{"compound": "SnVMo₂Se₈", "space_group": "P3m1", "method": "r2SCAN+rVV10", "remark": "doubtful: it includes the strain energy of another functional's geometry", "formation energy from the elements [eV per atom]": -0.5}
{"compound": "Zr₃CaSr₂O₉", "space_group": "Pm", "method": "MACE-MPA-0 (machine-learned potential)", "softest optical mode frequency at q = 0 (negative if unstable) [cm^-1]": 48.54}
{"compound": "HgAg₂GeSe₄", "space_group": "Pmn2₁", "system": "+1% biaxial strain parallel to (001)", "method": "PET-OMat-S (machine-learned potential)", "E(ε) − E(0) [meV/atom]": 1.213, "average in-plane normal stress (+ tensile, − compressive) [GPa]": 0.706}
{"compound": "orthorhombic CaVO3", "space_group": "Pnma", "method": "OFR2", "formation energy from the elements [eV per atom]": -2.9}
{"compound": "Cu₇Ag", "space_group": "P6̄m2", "method": "r2SCAN+rVV10", "electronic DOS in a window of about ±0.2 eV centered on the Fermi energy [states/eV per atom]": 0.297}
{"compound": "SnIn₇Cu₄Ni₂", "space_group": "Pm", "method": "MACE-MPA-0 (machine-learned potential)", "bulk modulus [GPa]": 64}
{"compound": "Al₄Pt₉Cu₃", "space_group": "Amm2", "method": "DFT-PBEsol", "electronic DOS in a window of about ±0.4 eV centered on the Fermi energy [states/eV per atom]": 0.357}
{"compound": "C₃H₅AuFN", "space_group": "P2₁/m", "method": "DFT (LDA)", "remark": "doubtful: it includes the strain energy of another functional's geometry", "formation energy from the elements [eV per atom]": -0.2}
{"compound": "YB2C", "space_group": "Pmma", "system": "on the lattice of UB2C", "method": "PBEsol+U", "electronic DOS in a window of about ±0.2 eV centered on the Fermi energy [states/eV per atom]": 0.233}
{"compound": "C₈H₆S₂", "space_group": "P2₁/c", "system": "uniaxially strained by -1.5% along [001]", "method": "PBEsol+D3(BJ)", "average electron effective mass [mₑ]": 3.08}
{"compound": "SnNa₂H₅F", "space_group": "I4mm", "method": "DFT-PBEsol", "R at 589 nm [%]": 11.97, "index of refraction n for 589 nm light": 2.056, "optical constant k at λ = 589 nm": 0.054, "index of refraction n for 193 nm light": 2.071, "optical constant k at λ = 193 nm": 1.455}
{"compound": "Al₂Mn₃PdZr₂", "space_group": "P3m1", "system": "FM spin arrangement", "method": "DFT-r2SCAN", "formation energy from the elements [eV per atom]": -0.3}
{"compound": "Cs2CaClI3", "space_group": "Immm", "method": "mBJ", "average electron effective mass [mₑ]": 1.03}
{"compound": "AgCo₂Zr₂", "space_group": "Immm", "system": "at the lattice parameters of Zr₂Co₂Cu", "method": "DFT-r2SCAN", "mean nearest-neighbour distance [angstrom]": 2.403, "average Ag-site bond length (4 nearest neighbors) [angstrom]": 2.500}
{"compound": "ZnCd₃S₄", "space_group": "R3̄m", "method": "DFT-r2SCAN", "median optical excitation energy [eV]": 5.057}
{"compound": "PbPtCoU₂", "space_group": "Pmc2₁", "method": "DFT (LDA)", "remark": "doubtful: it includes the strain energy of another functional's geometry", "formation energy from the elements [eV per atom]": -0.1}